formula	case	theory	remark	result
HfS$_{2}$ (P-3m1) with 5.56% of the S sites occupied by As (1.7×10²¹ cm⁻³)	bulk layered host at its undoped r2SCAN+rVV10 lattice constants, regularly spaced neutral dopants, without spin-orbit effects	TASK on r²SCAN+rVV10 geometries	not checked against measurements; its carriers are neither clearly free nor bound; the valence band edge is ill-defined	theoretical mean energy of the majority-spin impurity band in the gap (above the valence band edge) 0.15 eV; theoretical bottom of the majority-spin impurity band in the gap (above the valence band edge) -0.08 eV; theoretical top of the majority-spin impurity band in the gap (above the valence band edge) 0.41 eV; filling of the majority-spin impurity band in the gap 94 %; share on As of the majority-spin impurity band in the gap 28 %; share on As's neighbors of the majority-spin impurity band in the gap 15 %
Ge-doped AlAs (F-43m, 6.8×10²⁰ cm⁻³, 3.12% of Al sites substituted)	neutral dopants in a periodic supercell, undoped r2SCAN lattice parameters, without SOC	r2SCAN	not checked against measurements	theoretical mean energy of the majority-spin impurity band in the gap (above the valence band edge) 1.68 eV; theoretical bottom of the majority-spin impurity band in the gap (above the valence band edge) 1.34 eV; theoretical top of the majority-spin impurity band in the gap (above the valence band edge) 1.77 eV; filling of the majority-spin impurity band in the gap 85 %; share on Ge of the majority-spin impurity band in the gap 30 %; share on Ge's neighbors of the majority-spin impurity band in the gap 43 %
Zn$_{2}$SnO$_{4}$ (P$_{4122}$) doped with 1.5×10^21 cm^-3 W on Zn sites (6.25% substitution)	periodic neutral impurity centers of point group 2, first coordination shell of 6 O, pristine r2SCAN lattice vectors, non-SOC calculation	TASK on r²SCAN geometries	not checked against measurements	theoretical mean energy of the majority-spin impurity band in the gap (above the valence band edge) 2.72 eV; theoretical bottom of the majority-spin impurity band in the gap (above the valence band edge) 2.49 eV; theoretical top of the majority-spin impurity band in the gap (above the valence band edge) 2.87 eV; filling of the majority-spin impurity band in the gap 100 %; share on W of the majority-spin impurity band in the gap 78 %; share on W's neighbors of the majority-spin impurity band in the gap 13 %
monoclinic β polymorph of Ga$_{2}$O$_{3}$ (C2/m) with Ga-site Pb doping (site fraction 4.17%, dopant density 1.6×10²¹/cm³)	charge-neutral periodic doping, site bonded to 6 oxygen atoms, cell fixed to the undoped r2SCAN lattice, dopant site symmetry m, no spin-orbit interaction	HSE06 on r²SCAN geometries	not checked against measurements; another form is close in energy, and other methods may prefer it	theoretical mean energy of the majority-spin impurity band in the gap (above the valence band edge) 2.70 eV; theoretical bottom of the majority-spin impurity band in the gap (above the valence band edge) 2.39 eV; theoretical top of the majority-spin impurity band in the gap (above the valence band edge) 2.78 eV; filling of the majority-spin impurity band in the gap 100 %; share on Pb of the majority-spin impurity band in the gap 41 %; share on Pb's neighbors of the majority-spin impurity band in the gap 48 %
Zn-site-doped ZnO (P63mc, [Mn]/([Mn]+[Zn]) = 2.78%, N_Mn = 1.2×10²¹ cm⁻³)	neutral dopants in a periodic supercell, undoped r2SCAN lattice parameters, without SOC	HSE06 on r²SCAN geometries	not checked against measurements; the valence band edge is ill-defined	theoretical mean energy of the majority-spin impurity band in the gap (above the valence band edge) 0.56 eV; theoretical bottom of the majority-spin impurity band in the gap (above the valence band edge) 0.45 eV; theoretical top of the majority-spin impurity band in the gap (above the valence band edge) 0.67 eV; filling of the majority-spin impurity band in the gap 100 %; share on Mn of the majority-spin impurity band in the gap 56 %; share on Mn's neighbors of the majority-spin impurity band in the gap 29 %
As-doped ZnSe (F-43m, 3.4×10²⁰ cm⁻³, 1.56% of Se sites substituted)	neutral dopants in a periodic supercell, undoped r2SCAN lattice parameters, without SOC	TASK on r²SCAN geometries	not checked against measurements; its carriers are neither clearly free nor bound; the valence band edge is ill-defined	theoretical mean energy of the majority-spin impurity band in the gap (above the valence band edge) 0.07 eV; theoretical bottom of the majority-spin impurity band in the gap (above the valence band edge) 0.04 eV; theoretical top of the majority-spin impurity band in the gap (above the valence band edge) 0.14 eV; filling of the majority-spin impurity band in the gap 85 %; share on As of the majority-spin impurity band in the gap 15 %; share on As's neighbors of the majority-spin impurity band in the gap 12 %
4H-SiC (P63mc) with Bi on 0.781% of the C sites (3.8×10²⁰ cm⁻³)	periodic array of neutral dopants, site beside 4 Si (hexagonal), at the undoped r2SCAN lattice, site symmetry 3m, no spin-orbit coupling	r2SCAN	not checked against measurements; another form is close in energy, and other methods may prefer it; its carriers are neither clearly free nor bound	theoretical mean energy of the majority-spin impurity band in the gap (above the valence band edge) 0.26 eV; theoretical bottom of the majority-spin impurity band in the gap (above the valence band edge) 0.06 eV; theoretical top of the majority-spin impurity band in the gap (above the valence band edge) 0.58 eV; filling of the majority-spin impurity band in the gap 100 %; share on Bi of the majority-spin impurity band in the gap 25 %; share on Bi's neighbors of the majority-spin impurity band in the gap 13 %
4H-SiC (space group P6₃mc) with 1.56% of the C atoms replaced by Cd (7.6×10²⁰ cm⁻³)	uncharged dopants in a regular array, each on a hexagonal site next to 4 silicon atoms, r2SCAN lattice as before doping, 3m symmetry at the dopant, SOC ignored	HSE06 on r²SCAN geometries	not checked against measurements	theoretical mean energy of the majority-spin impurity band in the gap (above the valence band edge) 1.73 eV; theoretical bottom of the majority-spin impurity band in the gap (above the valence band edge) 1.47 eV; theoretical top of the majority-spin impurity band in the gap (above the valence band edge) 1.99 eV; filling of the majority-spin impurity band in the gap 100 %; share on Cd of the majority-spin impurity band in the gap 29 %; share on Cd's neighbors of the majority-spin impurity band in the gap 29 %
Si-doped AlP (F-43m, 7.6×10²⁰ cm⁻³, 3.12% of P sites substituted)	periodic doping, neutral charge state, lattice vectors held at pristine r2SCAN values, -43m symmetry at the dopant, SOC off	TASK on r²SCAN geometries	not checked against measurements; another form is close in energy, and other methods may prefer it; its carriers are neither clearly free nor bound; the valence band edge is ill-defined	theoretical mean energy of the majority-spin impurity band in the gap (above the valence band edge) 0.12 eV; theoretical bottom of the majority-spin impurity band in the gap (above the valence band edge) 0.00 eV; theoretical top of the majority-spin impurity band in the gap (above the valence band edge) 0.22 eV; filling of the majority-spin impurity band in the gap 100 %; share on Si of the majority-spin impurity band in the gap 17 %; share on Si's neighbors of the majority-spin impurity band in the gap 11 %
Ge (Fd-3m) with Mn on 1.56% of the Ge sites (6.8×10²⁰ cm⁻³)	periodic array of neutral dopants, at the undoped r2SCAN lattice, no spin-orbit coupling, conduction band edge taken at L	LAK on r²SCAN geometries	not checked against measurements; its carriers are neither clearly free nor bound; the valence band edge is ill-defined	theoretical mean energy of the majority-spin impurity band in the gap (above the valence band edge) 0.19 eV; theoretical bottom of the majority-spin impurity band in the gap (above the valence band edge) -0.04 eV; theoretical top of the majority-spin impurity band in the gap (above the valence band edge) 0.50 eV; filling of the majority-spin impurity band in the gap 4 %; share on Mn of the majority-spin impurity band in the gap 17 %; share on Mn's neighbors of the majority-spin impurity band in the gap 25 %
WS$_{2}$ (2H polytype, P63/mmc) containing 5.7×10²⁰ Cl atoms per cm³ on 1.56% of its S lattice sites	bulk layered crystal, periodic neutral dopants, undoped r2SCAN+rVV10 lattice, site symmetry m, no SOC	LAK on r²SCAN+rVV10 geometries	not checked against measurements; another form is close in energy, and other methods may prefer it	theoretical mean energy of the majority-spin impurity band in the gap (above the valence band edge) 0.62 eV; theoretical bottom of the majority-spin impurity band in the gap (above the valence band edge) 0.58 eV; theoretical top of the majority-spin impurity band in the gap (above the valence band edge) 0.65 eV; filling of the majority-spin impurity band in the gap 100 %; share on Cl of the majority-spin impurity band in the gap 11 %; share on Cl's neighbors of the majority-spin impurity band in the gap 60 %
C-doped AlP (F-43m, 7.6×10²⁰ cm⁻³, 3.12% of Al sites substituted)	neutral dopants in a periodic supercell, undoped r2SCAN lattice parameters, without SOC	TASK on r²SCAN geometries	not checked against measurements	theoretical mean energy of the majority-spin impurity band in the gap (above the valence band edge) 1.76 eV; theoretical bottom of the majority-spin impurity band in the gap (above the valence band edge) 1.50 eV; theoretical top of the majority-spin impurity band in the gap (above the valence band edge) 1.83 eV; filling of the majority-spin impurity band in the gap 97 %; share on C of the majority-spin impurity band in the gap 25 %; share on C's neighbors of the majority-spin impurity band in the gap 43 %